Computed values

When Na migration by the vacancy mechanism in ZrC (Fm-3m) (on Zr's site, paired with a vacancy of Zr) is calculated with r2SCAN, the net atomic charge of Na from Bader analysis, lowest-energy state is 0.79 e, the Na magnetic moment in the lowest-energy configuration is 0.05 μB, the ground-state relaxation volume is -0.1 Å3 and the closest Na-C contact in the lowest-energy structure is 2.45 angstrom.

When Na migration by the vacancy mechanism in RhAl (Pm-3m) (on Rh's site, paired with a vacancy of Rh) is calculated with r2SCAN, the Bader charge on Na at the saddle point is 0.73 e, the m_Na at the TS is 0 μB, the transition-state relaxation volume is 9.6 Å3, the minimum Na-Al distance at the transition state is 2.64 angstrom and the minimum Na-Rh distance at the transition state is 2.95 angstrom.

When an extra Na atom in amorphous Mo2C (relaxed from the largest voids, mean over sites) is calculated with r2SCAN (remark: a learned potential made the glass), the Bader charge of Na at the saddle point of the lowest-barrier hop is 0.72 e, the volume enclosed by the zero-flux surfaces around Na at the lowest-barrier hop's saddle point is 6.4 Å3, the magnetic moment on Na at the transition state for the lowest-energy-barrier hop is 0 μB and the d_min(Na–X), X = any atom, at the lowest-energy-barrier saddle point is 2.28 angstrom.

When Na_Zn-V_S in zinc-blende ZnS (charge +1, atom: Na with 3 S at 2.63 Å, part of the defect) is calculated with r2SCAN, the ground-state q_Bader(Na) is 0.85 e.

We ran r2SCAN on an added Na atom in molybdenum mononitride (Pnma) (in a Mo site, the original Mo pushed off it) and found that its Bader charge on Na is 0.80 e, its local magnetic moment on Na is 0 μB, its relaxation volume is 21.6 Å3, its shortest Na-N interatomic distance is 2.10 angstrom and its shortest Na-Mo interatomic distance is 2.32 angstrom.

We ran r2SCAN on interstitial Na diffusion in tantalum(III) nitride (P-6m2) and found that its net atomic charge of Na from Bader analysis, lowest-energy state is 0.67 e, its Na magnetic moment in the lowest-energy configuration is 0 μB, its ground-state relaxation volume is 13.5 Å3, its closest Na-N contact in the lowest-energy structure is 1.89 angstrom and its closest Na-Ta contact in the lowest-energy structure is 2.34 angstrom.

When vacancy-assisted Na migration in gold (Fm-3m) (Au-site substitutional–vacancy pair, vacancy also on the Au site) is calculated with r2SCAN, the net atomic charge of Na from Bader analysis, lowest-energy state is 0.80 e, the Na magnetic moment in the lowest-energy configuration is 0 μB, the ground-state relaxation volume is -5.6 Å3 and the closest Na-Au contact in the lowest-energy structure is 2.91 angstrom.